First-principles data

rhombohedral Zr3NbN4 (R-3m, rhombohedral), tantalum on the niobium site (Ta_Nb), 1 out of 4 by r²SCAN => density of states within about 0.4 eV of the Fermi level 0.352 states/eV per atom
D03 Fe3Ge, cobalt on the iron site (Co_Fe) (next to 4 Fe and 4 Ge), 1 out of 24 by r²SCAN => density of states within about 0.4 eV of the Fermi level 0.728 states/eV per atom, spin polarisation near the Fermi level -47.94 %, net spin moment of the cell 56.91 μB, largest spin moment on one atom 2.760 μB
tetragonal ZrTiPdIn (P4mm, tetragonal) by HSE => density of states within about 0.2 eV of the Fermi level 0.710 states/eV per atom, mean Fermi velocity 3.618 10⁵ m/s
(010) monoclinic SrSbO2Cl surface (P2_1/m, monoclinic), 8.3 Å thick film by HSE => theoretical smallest direct gap 4.283 eV
tetragonal RbAuC2 (P4/mmm, tetragonal), sodium on the rubidium site (Na_Rb), 1 out of 8 by r2SCAN+SOC => substitution energy 0.61 eV
CdZnTe2 (C2), In substituting for Cd (site 2 of 3), 1 in 9 by r²SCAN => lattice constant a 6.330 Å, lattice constant b 19.18 Å, lattice constant c 6.352 Å, mean distance from the doped site to its 4 nearest neighbours 2.920 Å, change in volume per atom 1.119 %
triclinic Ga6As4PSb (P1, triclinic) by r²SCAN => volume 23.5 Å³/atom
(11-20) trigonal FeCoNi2 surface (P-3m1, trigonal), 7.4 Å thick film by r2SCAN+rVV10 (remark: doubtful: it includes the strain energy of another functional's geometry) => surface energy 2.82 J/m2
orthorhombic Rh12TiAl3 (Fmm2, orthorhombic) by r²SCAN => density of states within about 0.4 eV of the Fermi level 0.905 states/eV per atom, energy of mixing from Rh3Al and Rh3Ti in the Pmmn structure 4.119 meV/atom
kesterite Cu2ZnSnSe4 (I-4, tetragonal), scandium on the copper site (Sc_Cu) (site 1 of 2), 1 out of 10 by HSE (remark: doubtful) => theoretical widest gap near the Fermi level 0.569 eV [expt.: undoped Cu2ZnSnSe4 (I-4): band gap 1.0 eV (direct)]
cubic IrGe2 (Fm-3m, cubic), neutral iridium vacancy (V_Ir), calculated in a cell of 24 atoms by r²SCAN => mean outward shift of the defect site's first shell of neighbours -0.010 Å, largest shift of a host atom 0.430 Å
CdNiF4, film with its surfaces parallel to the (010) planes, ~10 Å thick ({110} of the parent tetragonal lattice), outermost F replaced by Cl by r²SCAN => magnetic moment 0.33 μB/atom
(110) monoclinic Sc8FeCu2 surface (C2/m, monoclinic), 8.9 Å thick film by HSE => density of states within about 0.2 eV of the Fermi level 0.687 states/eV per atom
(001) tetragonal Ta2Mo5 surface (I4/mmm, tetragonal), 11.1 Å thick film by SOGGA => density of states within about 0.2 eV of the Fermi level 1.410 states/eV per atom
tetragonal Hf2Ge (I4/mcm, tetragonal) by MS2 => density of states within about 0.4 eV of the Fermi level 0.435 states/eV per atom
(100) tetragonal Mn3Ni surface (I4/mmm, tetragonal), 3.5 Å thick film by AM05 => surface energy 3.60 J/m2